Calculated properties

SevenNet-l3i5 (machine-learned potential) gives CaSnHf2O6 (calcium tin hafnium oxide) [P4/mmm] a lowest zone-centre optic mode frequency (negative when imaginary) of -153.0 cm^-1.